A zirconium–oxygen divacancy in monoclinic ZrO2 (charge -3, spin 1/2, on the O site with 3 Zr at a mean 2.09 Å, about C1 symmetry, nucleus: Zr with 7 O at 2.06 to 2.28 Å, 3.39 Å from the atom with the most spin) was studied in DD-PBE0 on HSE06 geometries (remark: hardly checked against measurements for such a metal; the orbital term is left out, and may be large; the isotropic part lacks core polarization), where its ⁹¹Zr anisotropic hyperfine coupling constant b (A∥ = a + 2b) equals 0.58 MHz.